compound & case & theory & remark & result \\
\hline
P21/c ZrO2 with 3.12% of the cations replaced by Al and 3.12% by V & stress-free, one quasi-random Zr30AlVO64 cell & LDA & not checked against measurements & calculated VBM–CBM gap (counting any defect levels) 1.75 eV \\
ligand-transfer intermediate in the gas-phase reaction Rh(CH3)3F3 + Al(CH3)3 → Rh(CH3)4F2 + Al(CH3)2F & doublet, whose only reacting bonds are the old Rh-F and the new Al-F & ωB97M-V//ωB97X-D3(BJ) & not checked against measurements; a species has a lower, rearranged form & enthalpy at 298 K with respect to the infinitely separated reactants -338.5 kJ mol⁻¹ \\
Si-Si bond rupture of Si(OH)2-Si under attack by water (with help from H3PO4) in aqueous solution, on an edge of a ten-atom cage of silicon with H caps, as on a (100) face (cluster model) & 3 further explicit waters, etchant at 1 mol/L, associative path & r²SCAN-D4/SMD//B3LYP-D4 & this method missed its lab check & overall free-energy barrier ΔG‡ (25 °C, largest climb from the reactants or any earlier minimum) 76.3 kJ mol⁻¹; log10(k_Eyring/s⁻¹) per bond at 25 °C with 1 mol/L etchant -0.6 \\
breaking of the Si–O bond (Si(OH)2-O in ring Si(OH)2O(SiH2O)3, cluster model of SiO2) by H3PO4 and H3O⁺ in aqueous solution & 3 further explicit waters, etchant at 1 mol/L, its parts already together, associative path & ωB97M-V/SMD//B3LYP-D4 & this method missed its lab check & electronic energy of the entrance-channel complex relative to the separated-reactant asymptote -51.4 kJ mol⁻¹; electronic energy change from the isolated reactants to the first TS (silicon–oxygen bond formation and hydrogen transfer) -18.7 kJ mol⁻¹; Eel(INT1, adduct) − Eel(separated reactants) -33.0 kJ mol⁻¹; electronic energy of TS2 (H transfer) relative to the separated reactants -17.3 kJ mol⁻¹; electronic energy change on forming the second intermediate (an adduct) from the isolated reactants -25.0 kJ mol⁻¹; E_rel(TS3) vs. separated reactants, Si-O breaking, 2 H transferred -4.8 kJ mol⁻¹ \\